Calculations on Sr2Mg2PdPtSi4 (C222, no. 21) ((100) in-plane biaxial strain of +2.25%) with DFT-PBEsol yield a lowest optical phonon at the zone centre (negative if imaginary) of 77.06 cm⁻¹.

With MACE-MPA-0 (machine-learned potential), we obtain for Sc4CNO2 (I4/mmm) a lowest optical phonon at the zone centre (negative if imaginary) of 214.2 cm⁻¹.

With DFT-r2SCAN, we obtain for Y2ZnIn (Fm-3m) (+0.5% biaxial strain in the (110) plane) a lowest optical phonon at the zone centre (negative if imaginary) of 107.3 cm⁻¹.

With DFT-PBEsol, we obtain for La3Mg2Ga (P-3m1, no. 164) a lowest optical phonon at the zone centre (negative if imaginary) of 53.12 cm⁻¹.

Calculations on Cu3WAs2 (P-4m2, no. 115) with DFT-PBEsol yield a lowest optical phonon at the zone centre (negative if imaginary) of 71.13 cm⁻¹.

With DFT-PBEsol, we obtain for Nb2GaC MAX phase ((10-10) in-plane biaxial strain of +1.6%) a lowest optical phonon at the zone centre (negative if imaginary) of 78.32 cm⁻¹.

Calculations on SrAg6F8 (R-3, no. 148) (+1.5% [1-100] uniaxial strain) with DFT-PBEsol yield a lowest optical phonon at the zone centre (negative if imaginary) of 37.37 cm⁻¹.

With HISS, we obtain for MgCd2Se3 (Cmc2_1, no. 36) ((001) in-plane biaxial strain of +2%) a lowest optical phonon at the zone centre (negative if imaginary) of 43.73 cm⁻¹.

With rVV10, we obtain for SiBr4 (I-42m) (at 1 GPa) a lowest optical phonon at the zone centre (negative if imaginary) of 54.21 cm⁻¹.

With DFT-HSE06, we obtain for AlSbO4 (P2_1, no. 4) a lowest optical phonon at the zone centre (negative if imaginary) of -38.10 cm⁻¹.

Calculations on Ca2ZnGa (Fm-3m) with PET-OMat-S (machine-learned potential) yield a lowest optical phonon at the zone centre (negative if imaginary) of 67.12 cm⁻¹.

Calculations on Zr2AuCu (Pmm2, no. 25) with DFT-PBEsol yield a lowest optical phonon at the zone centre (negative if imaginary) of 69.90 cm⁻¹.

Calculations on CdSnO2 (I-42d) with DFT-PBEsol yield a lowest optical phonon at the zone centre (negative if imaginary) of -157.9 cm⁻¹.

With DFT-PBEsol, we obtain for AgBiO2 (C2/m, no. 12) a lowest optical phonon at the zone centre (negative if imaginary) of 43.54 cm⁻¹.

With HISS, we obtain for CuPt (P4/mmm, no. 123) a lowest optical phonon at the zone centre (negative if imaginary) of 159.8 cm⁻¹.

With DFT-PBEsol, we obtain for Ca6Te2S3Se (C2, no. 5) (in the Sr6Te2S3Se lattice) a lowest optical phonon at the zone centre (negative if imaginary) of 22.46 cm⁻¹, a mean electronic relative permittivity of 5.565 and a long-wavelength refractive index (mean over directions) of 2.359.

Calculations on LiSr4B3N6 (Im-3m, no. 229) with DFT (LDA) yield a lowest optical phonon at the zone centre (negative if imaginary) of 73.29 cm⁻¹, a mean electronic relative permittivity of 4.343, a long-wavelength refractive index (mean over directions) of 2.084 and a birefringence (extraordinary less ordinary index) of 0.000.

Calculations on BaHfSe3 (P-1, no. 2) with DFT-PBEsol (remark: doubtful: differences from other cells or methods may come from unequal k-meshes, smearings or other settings) yield a lowest optical phonon at the zone centre (negative if imaginary) of 24.67 cm⁻¹.

Calculations on LaAuSe2 (Pnnm, no. 58) ((010) in-plane biaxial strain of -3%) with DFT-HSE06 yield a lowest optical phonon at the zone centre (negative if imaginary) of 22.88 cm⁻¹.

Calculations on NiAuPb2 (P-3m1, no. 164) ((10-10) in-plane biaxial strain of -3.6%) with DFT-PBEsol yield a lowest optical phonon at the zone centre (negative if imaginary) of 71.45 cm⁻¹.

Calculations on SrMg3Cd2 (P6/mmm, no. 191) with PET-OMat-S (machine-learned potential) yield a lowest optical phonon at the zone centre (negative if imaginary) of 64.77 cm⁻¹.

Calculations on AlAsO4 (Cmmm, no. 65) with DFT-PBEsol yield a lowest optical phonon at the zone centre (negative if imaginary) of 167.7 cm⁻¹, a mean electronic relative permittivity of 4.105 and a long-wavelength refractive index (mean over directions) of 2.026. Experimentally, AlAsO4 (trigonal, P3121) has a refractive index of 1.596 (at 589.6 nm).

With PET-OMat-S (machine-learned potential), we obtain for MnWB4 (Immm, no. 71) a lowest optical phonon at the zone centre (negative if imaginary) of 86.85 cm⁻¹.

With PET-OMat-S (machine-learned potential), we obtain for Mg2YPd2 (I4/mmm, no. 139) (in the Mg2YNi2 lattice) a lowest optical phonon at the zone centre (negative if imaginary) of 99.79 cm⁻¹.